Calculated properties

Ba1 Bi1 Mn1 Pb1 (space group Imm2) | DFT-PBE | longest distance from Ba to its first shell of neighbours 4.063 Å
Ba2 O6 Ti1 Zr1 (space group Amm2), biaxial ε∥ = +1.5%, (001) plane | DFT-PBEsol | longest distance from Ba to its first shell of neighbours 3.027 Å | strain normal to the (001) plane -0.982 %
Ba2 O6 Sc1 Ta1 (space group Pmm2) | DFT-r2SCAN | longest distance from Ba to its first shell of neighbours 3.081 Å
As1 Ba4 Bi1 (space group Cmcm), biaxial ε∥ = +2.25%, (100) plane | DFT-PBE | longest distance from Ba to its first shell of neighbours 4.443 Å | strain normal to the (100) plane -1.097 %
Ba1 Hf2 O6 Pb1 (space group Pmm2), under uniaxial strain of +2.4% in the [001] direction | DFT-PBEsol | longest distance from Ba to its first shell of neighbours 3.119 Å | mean transverse strain -0.572 %
Ba2Sc4HfZrO12 (space group Pm), at 8 GPa | DFT-PBEsol | longest distance from Ba to its first shell of neighbours 2.769 Å | change in volume -4.326 %
Ba2 O9 Sr1 Ti3 (space group Cmmm), biaxial ε∥ = +2%, (001) plane | DFT-r2SCAN | longest distance from Ba to its first shell of neighbours 2.905 Å | strain normal to the (001) plane -1.289 %
Ba2 F12 Ta1 Y1 (space group C222), under uniaxial strain of +2% in the [010] direction | DFT-PBEsol | longest distance from Ba to its first shell of neighbours 3.092 Å | mean transverse strain -1.021 %